At the MACE-MPA-0 (machine-learned potential) level, KBiHf2O6 [Pmm2] shows a formation energy from the elements of -2.8 eV atom⁻¹.